Computed values

We ran GGA-PBEsol on Mo_Al substitutional defect at the θ-CuAl2 (211) twin interface (with 1.36 solute atoms per square nanometre) (remark: not checked against measurements; may include another fault beside the boundary) and found that its segregation energy at the most favourable site relative to the corresponding bulk CuAl2 site, negative if bound is -0.87 eV.